Computed values

## (11-20)-oriented Ti2Ni3Be surface (space group P63/mmc)
r2SCAN meta-GGA results
surface energy: 2.49 J/m2

## KZnSb (space group P4/nmm)
r²SCAN+rVV10 results
formation energy: -0.46 eV/atom

## RbSmSe2 (space group R-3m)
r²SCAN+rVV10 results
remark: 4f moments left out
magnetic moment: 0.00 μB/atom

## Li2GeO3 (space group Cmc21)
r2SCAN meta-GGA results
density: 3.53 g/cm³
energy above competing phases: 5 meV/atom
cohesive energy: 4.72 eV/atom
measured: density 3.5 g/cm³ (single crystal, 293 K, ultrasonic velocity)

## Ag16Mg8Ge7O28(CO4) (space group I-4)
r2SCAN meta-GGA results
magnetic moment: 0.00 μB/atom

## Na3AlAs2 (space group Ibam)
DD-r²SCANH with spin-orbit coupling results
computed band gap: 2.16 eV

## Cd2Ge2As3P (space group C2), (101) surface
r2SCAN meta-GGA results
adsorption energy of whole CH4 in r2SCAN: -0.09 eV

## black P (space group Cmce)
r²SCAN+rVV10 results
magnetic moment: 0.00 μB/atom

## α-NaVO2
r2SCAN meta-GGA results
bulk modulus: 128 GPa

## ordered ZnZr0.125Ti0.875N2 (space group P1)
r²SCANh results
volume: 12.1 Å³/atom

## MgV2O6 (space group C2/m)
HSE06 hybrid DFT results
magnetic moment: 0.00 μB/atom

## Mn4Pt10ZnGe (space group P2/m)
r2SCAN meta-GGA results
largest atomic moment: 4.10 μB
magnetisation: 0.00 T
size of the spin polarisation at Fermi level: 0.00 %
lead of parallel spins over the best other order: -9 meV per magnetic atom

## MgCd2Se2S (space group Cmc21)
r²SCAN+rVV10 results
magnetic moment: 0.00 μB/atom

## Y2HfCu4Ge4 (space group Imm2)
r2SCAN meta-GGA results
magnetic moment: 0.00 μB/atom

## Zn2InPN4 (space group Pmn21)
HSE06 hybrid DFT results
computed band gap: 2.86 eV

## ordered Cd0.5Zn0.5SnAs2 (space group I-4)
r²SCAN+rVV10 results
density: 5.61 g/cm³
energy above competing phases: 6 meV/atom
cohesive energy: 2.98 eV/atom

## LaNbO4 (space group I41/a), (001) surface
HSE06, as a correction to r²SCAN results
electron affinity by HSE06: 2.31 eV
ionisation energy by HSE06: 8.07 eV

## (10-12)-oriented MgPdAl surface (space group P63/mmc)
r2SCAN meta-GGA results
surface energy: 1.02 J/m2

## MgCoNi (space group Amm2)
r2SCAN meta-GGA results
largest atomic moment: 1.86 μB
magnetisation: 0.59 T
size of the spin polarisation at Fermi level: 42 %
lead of parallel spins over the best other order: 20 meV per magnetic atom

## CsZn4(BO3)3 (space group P2/c)
r2SCAN meta-GGA results
formation energy: -2.14 eV/atom

## (11-23)-oriented BaMgO2 surface (space group R-3m), alternative slab cut
r2SCAN meta-GGA results
remark: may be polar
surface energy: 0.37 J/m2

## MnTeO3 (space group Pnma)
r²SCAN+U results
magnetic moment: 0.00 μB/atom

## LuAuO2 (space group R-3m)
HSE06 hybrid DFT results
formation energy: -2.28 eV/atom

## Zn2In2O5 (space group R3m)
HSE06 hybrid DFT results
computed least direct gap: 2.46 eV

## Fe7Pt6 (space group R-3m), interstitial N
r2SCAN meta-GGA results
binding energy of one added N atom: -1.78 eV
volume that one added N atom takes up: 11.0 Å³
change of the cell's net moment with one N atom added: -0.17 μB

## Ca3Pt2 (space group R-3), (10-11) surface
r2SCAN meta-GGA results
adsorption energy of O by r2SCAN: -1.90 eV
adsorption energy of CO by r2SCAN: -1.20 eV
adsorption energy of O less that of CO by r2SCAN: -0.694 eV

## Sc3B4 (space group R-3m)
r²SCAN+rVV10 results
surface energy of the lowest termination of the easiest face: 1.38 J/m²
work function of the lowest termination of the easiest face: 4.16 eV

## spinel ZnFe2O4 (space group Fd-3m), start: r²SCAN
G0W0@r²SCAN results
band gap by G0W0 from r2SCAN: 2.64 eV
least direct gap within one spin by G0W0 from r2SCAN: 2.65 eV
splitting of the conduction edge between the spins by G0W0 from r2SCAN: 0.00 eV
splitting of the valence edge between the spins by G0W0 from r2SCAN: 0.00 eV
measured: optical gap 1.9 eV

## GaAsSe3 (space group Cmc21)
rev-vdW-DF2 results
volume: 23.0 Å³/atom

## Lu16Cu15NbO48 (space group P-1)
r²SCAN+U results
formation energy: -2.36 eV/atom

## berlinite (AlPO4)
G0W0 with the Bethe-Salpeter equation (from r²SCAN) results
computed optical gap by G0W0 and the Bethe-Salpeter equation: 8.66 eV
energy of the lowest direct exciton by G0W0 and the Bethe-Salpeter equation: 8.74 eV
computed binding energy of the exciton that the optical gap counts: 1.11 eV
measured: AlPO4 (phase not stated): optical gap 8.1 eV

## Ta3AlC (space group Cmcm), (011) surface
DFT (PBEsol) results
surface energy: 2.85 J/m2